DFT results

compound & case & functional & remark & result \\
\hline
the transition state of the gas-phase ligand exchange WBr5 + Si2H6 → WHBr4 + SiH3SiH2Br & doublet path & ωB97X-D3(BJ) & - & bond-breaking W···Br distance 2.65 Å; breaking-bond W-Br MBO 0.55; bond-breaking Si···H distance 1.77 Å; breaking-bond Si-H MBO 0.30; bond-forming W···H distance 1.74 Å; forming-bond W-H Mayer BO 0.57 \\
gaseous WBr2 & - & PBE0-D3(BJ) & a ground state's spin is unsure & central-atom-to-ligand W-Br distance 2.399 Å; central W atomic charge from intrinsic atomic orbitals 0.70 e; q$_{Bader}$(W), central atom 1.05 e \\
homogeneous gas-phase silylation step WBr₅ + Si₂H₆ → W(SiH₃)Br₄ + SiH₃Br & - & ωB97X-D3(BJ) & - & length of the reacting W–Br bond in the first reactant 2.39 Å; Mayer bond order of the first reactant's reacting tungsten–bromine bond 1.20; q(W) (Hirshfeld, reactant 1) 0.39 e; d(Si–Si) of the reacting bond in the second reactant 2.33 Å; Mayer bond order of the reacting Si–Si bond in the second reactant 0.95; Hirshfeld partial charge on Si at the reaction site of the second reactant 0.2 e \\
gas-phase insertion pathway from WBr₅ + SiH₂ to W(SiH₂Br)Br₄ & - & ωB97X-D3(BJ) & - & length of the reacting W–Br bond in the first reactant 2.39 Å; Mayer bond order of the first reactant's reacting tungsten–bromine bond 1.20; q(W) (Hirshfeld, reactant 1) 0.39 e \\
gaseous WBr6 & name: tungsten hexabromide & ωB97X-D3(BJ) & - & centre-to-ligand W–Br distance 2.429 Å; smallest Br–W–Br bond angle 90 deg; maximum Br–W–Br valence angle 180 deg \\
the reactant complex of the gas-phase insertion WBr5 + SiH2 → W(SiH2Br)Br4 & doublet & ωB97X-D3(BJ) & - & W–Br distance (bond broken in the reaction) 2.59 Å; W-Br Mayer bond order (bond broken by the reaction) 0.60; W–Si distance (bond formed in the reaction) 3.12 Å; Mayer bond index of the W-Si bond that the reaction creates 0.26; Si–Br distance (bond formed in the reaction) 2.40 Å; Mayer bond index of the Si-Br bond that the reaction creates 0.77 \\
gas-phase abstraction pathway from WBr₅ + SiH₃ to WBr₄ + SiH₃Br & - & ωB97X-D3(BJ) & - & length of the reacting W–Br bond in the first reactant 2.39 Å; Mayer bond order of the first reactant's reacting tungsten–bromine bond 1.20; q(W) (Hirshfeld, reactant 1) 0.39 e \\
the product complex of the gas-phase abstraction WBr5 + SiH3 → WBr4 + SiH3Br & triplet & ωB97X-D3(BJ) & - & W–Br distance (bond broken in the reaction) 2.74 Å; W-Br Mayer bond order (bond broken by the reaction) 0.36; Si–Br distance (bond formed in the reaction) 2.26 Å; Mayer bond index of the Si-Br bond that the reaction creates 0.98 \\